Simulation summary

| Formula | Symmetry | Method | Size of the longitudinal piezoelectric coefficient d along c [pC/N] |
|---|---|---|---|
| AsMoNaO6 | Pca21, no. 29 | r2SCAN, for one domain at 0 K | 0.5 |